First-principles data

Q: What does PBEsol ΔSCF on r²SCAN+rVV10 geometries give for a surface Si atom (bonded to Cl and 3 Si; 1.9 Å below the adsorbate-free surface's top heavy atom; one of 2 alike) beside reacted GaEt3 (split into C4H10ClGa (with Cl from the slab, with no bond to the surface) and C2H5 (on Si)) on 2×1-reconstructed Si(100) slab with both atoms of every dimer singly Cl-terminated (coverage 0.85 per nm²) (remark: its lab check passed, but had no case like this; other products may be lower)?
A: The Si 2p3/2 binding energy (referenced to the vacuum level of the adsorbate-free surface, calibrated to one measured line) is 105.79 eV and the ΔE_B(Si 2p3/2) relative to the substrate line is 0.78 eV.

Task: estimate the r²SCAN+rVV10 result for BuOH adsorbed on Si0.5Ge0.5(100)-(2×1), with one H on each dimer atom (coverage 0.82 per nm², intact) (remark: one random arrangement of the alloy).
Answer: net charge of the adsorbed species by Bader partitioning -0.03 e and shift in the local vacuum level above the surface upon adsorption -0.29 eV